First-principles data

Within PBE+D3(BJ), InBiSb6Te12 [Pm] is found to have an average nearest-neighbor distance around Bi (CN = 6) of 3.119 angstrom and an average nearest-neighbor distance around In (CN = 6) of 3.033 angstrom.